DFT results

r2SCAN predicts that C on the Si site (CSi) in beta-Si₃N₄ (lowest-energy configuration for each charge state) (remark: not checked against measurements) has a relaxation volume (charge 0) of -11.0 Å³, a slope of the formation energy with tensile biaxial strain in the (001) plane (charge 0) of 272 meV/%, a slope of the formation energy with tensile strain under uniaxial stress along [100] (charge 0, minimum over orientations) of 63 meV/% and a slope of the formation energy with tensile strain under uniaxial stress along [100] (charge 0, maximum over orientations) of 91 meV/%.
scalar-relativistic CCSD(T) gives a two-atom system of uncharged S and Kr in free space (lowest electronic state found, classical scattering, repulsive part of the potential, vs. center-of-mass energy) (remark: not checked against measurements) a momentum-transfer cross section (at 100 eV) of 3.98 Å², a momentum-transfer cross section (at 300 eV) of 2.33 Å² and a momentum-transfer cross section (at 1000 eV) of 1.11 Å².
ωB97M-V//r²SCAN+rVV10 gives the reaction [C2H3O2]* + TiCl4 → Cl* + [C2H3O2]TiCl3* at a full inhibitor layer of acetic acid (bound by AcOH + OH* → C2H3O2* + H2O; 4.1 per nm²), less one molecule per cell, on a-TiO₂ with a surface OH coverage of 4.1 per nm² (1.46 nm² of surface per supercell) (remark: not checked against measurements; one patch of a glass that a learned potential made) a transition-state energy (relative to the separated reactants) of 0.35 eV, an activation barrier (from the adsorbed state) of 1.18 eV and a reaction energy (from the separated reactants to the adsorbed products) of -0.70 eV.
r2SCAN gives tetragonal (P42/nmc) HfO2 with La on 12.5% of the cation sites and compensating vacancies on 3.12% of the O sites (clamped to the polar phase's (111) plane at +2% biaxial strain, in its own lowest orientation, one quasi-random Hf28La4O62 cell) (remark: not checked against measurements; the tetragonal cell is distorted, and is tetragonal only on average) a shortest edge of the pseudocubic cell of 5.180 Å, a middle edge of the pseudocubic cell of 5.180 Å and a longest edge of the pseudocubic cell of 5.246 Å.
r²SCAN+rVV10 gives a shorted capacitor of tetragonal (P4mm) BaTiO3 (001) between SrO-ended SrRuO3(001) electrodes (17 cation planes thick, ending in TiO2, cubic perovskite SrRuO3 strained to fit the film, abrupt single-domain model, with Hf in place of all the outermost cations at its top interface) (remark: not checked against measurements) a difference between the polarities in the two interfaces' mean electron barrier (polarized up minus down) of 0.10 eV, an energy difference between the polarities (polarized up minus down) of 0.04 J/m² and a voltage on the top electrode that makes both polarities equally stable (to first order) of -0.08 V.
ωB97M-V//ωB97X-D3(BJ) predicts that the reactant complex (RC) for the ligand-exchange reaction MoI₄ + Al(CH₃)₃ → Mo(CH₃)I₃ + Al(CH₃)₂I in the gas phase (S = 1) (remark: not checked against measurements) has an enthalpy at 298 K relative to the separated reactants of -22.0 kJ/mol.
r²SCAN ΔSCF on r²SCAN+rVV10 geometries predicts that a Mo atom (bonded to 6 F) of intact adsorbed MoF6 on bare Mo(110) surface (coverage = 0.89/nm2) (remark: not checked against measurements; at best metastable, as a reacted form is lower; about the mean of a spin-split line; less sure for a transition metal in a compound) has a core-level Mo 3d5/2 binding-energy shift (relative to Mo bonded to 6 F in gaseous MoF6, after adding the adsorbate-free surface's work function) of -9.16 eV, an initial-state part of the Mo 3d5/2 shift (relative to Mo bonded to 6 F in gaseous MoF6, after adding the adsorbate-free surface's work function) of -4.65 eV and a final-state (screening) part of the Mo 3d5/2 shift (relative to Mo bonded to 6 F in gaseous MoF6, after adding the adsorbate-free surface's work function) of -4.51 eV.
ωB97M(2)//PBE0-D3(BJ) gives the gas-phase reaction Mo(C6H6)2 → Mo(C6H6) + C6H6 (remark: not checked against measurements) a bond dissociation enthalpy at 298 K of 374.5 kJ/mol.
B2GP-PLYP-D3(BJ)//ωB97X-D3(BJ) gives gas-phase NiOI fragmenting into NiO and atomic iodine (remark: not checked against measurements; spin-contaminated) a bond dissociation energy at 0 K of 2.57 eV.
PW6B95-D3(BJ)//ωB97X-D3(BJ) predicts that the reaction of NbBr₅ with HI to form NbBr₄I and HBr in the gas phase (remark: the same calculation in ωB97M-V missed its lab check on activation energies) has an activation enthalpy at 298 K (from separated reactants, singlet path) of 12.1 kJ/mol.
r²SCAN+rVV10 predicts that a neutral Sn atom on Si's site in clean Si(001)-2×1 at an in-plane strain of −3.0% (slab model with a 2.22 nm² lateral cell) has a mean length of the Sn atom's bonds to the host (in the sixth atomic layer) of 2.50 Å and a mean length of the Sn atom's bonds to the host (in the ninth atomic layer) of 2.50 Å.
ωB97M-V//ωB97X-D3(BJ) gives the gas-phase ion-pair formation e⁻ + Mo(iPrCp)H2 → Mo(iPrCp)H⁺ + H⁻ + e⁻ (remark: not checked against measurements; a ground state's spin is unsure) a thermochemical threshold energy at 0 K of 8.14 eV.
RPBE ΔSCF on r²SCAN+rVV10 geometries gives a surface Si atom (bonded to 3 Co and 2 Si, and to F of the adsorbate; level with the adsorbate-free surface's top heavy atom; one of 2 alike) beside intact adsorbed TiF4 on (111)-oriented CoSi₂ with a bare surface ending in the atomic planes Si, Co, Si (coverage = 0.91/nm2) (remark: its lab check passed, but had no case like this) a core-level Si 2p3/2 binding energy (from the Fermi level, calibrated to one measured line) of 99.88 eV and a core-level Si 2p3/2 binding-energy shift (relative to the substrate's own line) of 0.39 eV.
r²SCAN+rVV10 gives cubic rocksalt (B1) Al₀.₇₅Sc₀.₂₅N with 33.3% gallium substitution on the cation sublattice (cell and ions relaxed to zero stress, single Al₂₀Ga₁₆Sc₁₂N₄₈ SQS cell) a lattice constant a of 4.224 Å.
ωB97X-D3(BJ) predicts that the protonolysis channel of the gas-phase TaCl₅ + HN(CH₃)₂ reaction leading to Ta(N(CH₃)₂)Cl₄ + HCl has an activation entropy at 298 K and 1 bar (from separated reactants, singlet path) of -166.1 J/(mol K) and a zero-point contribution to the activation enthalpy (from separated reactants, singlet path) of -8.4 kJ/mol.
HSE06 on r²SCAN geometries predicts that ZnO [#186] (WZ, [0001] tension, other σij = 0) (remark: the same calculation in r2SCAN missed its lab check) has an ideal tensile strength (estimated at r2SCAN's peak strain) of 25.7 GPa.
HSE06 on r²SCAN geometries predicts that a Ga atom (bonded to 4 O at 1.82 to 1.95 Å) in amorphous indium gallium zinc oxide with an atomic ratio of In:Ga:Zn = 1:2:1 (undefected host, quenched structure no. 3) (remark: such values missed their lab check; a learned potential made the glass) has a quadrupole coupling C_Q of ⁷¹Ga of 22.5 MHz.
r²SCAN-D4//ωB97X-D3(BJ) gives gaseous Mg(NHMe)2 (name: bis(methylamido)magnesium) (remark: not checked against measurements) a vertical ionization energy of 7.14 eV, an adiabatic ionization energy of 7.10 eV, an adiabatic electron affinity of 0.45 eV and an anion vertical detachment energy of 0.95 eV.
RPBE-D3//r²SCAN+rVV10 predicts that AlCl3 adsorbed on Si(100)-(2×1), with one OH and one H on each dimer, and every OH on the same side of the row (coverage 0.85 per nm², intact) (remark: not checked against measurements; counts from the monomer, though the vapour can be largely dimers) has an adsorption energy (negative if bound) of -1.67 eV.
LDA predicts that ZrO₂:La,Si (P21/c monoclinic), La on 6.25% and Si on 3.12% of cation sites, compensating vacancies on 1.56% of O sites (cell and ions relaxed to zero stress, single Zr₂₉La₂SiO₆₃ SQS cell) (remark: not checked against measurements; the monoclinic phase is strongly distorted) has an energy relative to the polar Pca21 phase of -14.4 meV per formula unit.
r²SCAN+rVV10 gives the reaction Si-CH3 + H2 → Si-H + CH4 of one molecule with one Si-CH3 bond in low-k organosilicate glass (SiCOH) with a 2:3 CH3:Si ratio (Si₂₇C₁₈O₄₅H₅₄ supercell) (at one 1.83 Å bond picked for a low transition state, with the attacked Si bonded to 3 O and 1 C, and the leaving C to 3 H and 1 Si at angles of 110°, 111° and 113° to the bond, before the molecule comes) (remark: the glass is a bond-switching model) a Bader charge of the attacked Si of 3.15 e and a Bader charge of the leaving C of -0.80 e.
r²SCAN ΔSCF on r²SCAN+rVV10 geometries gives a Zr atom (in Cl2H2NZr; bonded to N and 2 Cl, and to 2 O of the surface) of the adsorbed product of the step O-ZrCl3* + NH3 → O-ZrCl2(NH2)* + HCl (earlier: ZrCl4 binds at O-H and loses Cl as HCl) on (101) face of alpha-cristobalite SiO₂ carrying 4.9 hydroxyls per square nanometre as single silanols (coverage = 0.61/nm2) (remark: its lab check passed, but had no case like this; its calibration, in a metal, may not carry over; the product may have lower forms; less sure for a transition metal in a compound) a core-level Zr 3d5/2 binding energy (from the vacuum level of the adsorbate-free surface, calibrated to one measured line) of 188.20 eV.
r²SCAN-D4/SMD//B3LYP-D4 predicts that the aqueous-phase oxidation of GeH₃-SiH₃ (a cluster representing SiGe) at the Ge-Si bond by the HO₂⁻ ion (reactants plus 3 explicit H2O, etchant conc. 1 M, multistep oxidative route) (remark: this method missed its lab check) has a Gibbs energy of the reactant complex relative to the separated reactants (25 °C) of 27.9 kJ/mol, a Gibbs energy of the first transition state relative to the separated reactants (Si-O forms, 25 °C) of 30.9 kJ/mol, a Gibbs energy of the intermediate relative to the separated reactants (with the bond whole, 25 °C) of 14.7 kJ/mol, a Gibbs energy of the second transition state relative to the separated reactants (Ge-O forms, Ge-Si breaks, O-O breaks and H transfer, 25 °C) of 18.1 kJ/mol and a Gibbs energy of the product complex relative to the separated reactants (25 °C) of -417.4 kJ/mol.
LDA gives tetragonal HfO₂:Ba,Mo (P42/nmc, 6.25% Ba and 6.25% Mo relative to all cations) (cell and ions relaxed to zero stress, single Hf₂₈Ba₂Mo₂O₆₄ SQS cell) (remark: not checked against measurements; the tetragonal cell is distorted, and is tetragonal only on average) a shortest edge of the pseudocubic cell of 5.066 Å, a middle edge of the pseudocubic cell of 5.095 Å and a longest edge of the pseudocubic cell of 5.143 Å.